Simulation summary

Crystal & Space group & System & Theory & Result \\
\hline
TaWC2 & P4/mmm & +2.4% biaxial strain in the (100) plane & GGA-PBE & volume 11.2 Å³ per atom \\
Bi$_{2}$Te$_{2}$Se & - & two-dimensional crystal, biaxial strain ε$_{∥}$ = +3% & LDA & electron effective mass 0.08 electron masses \\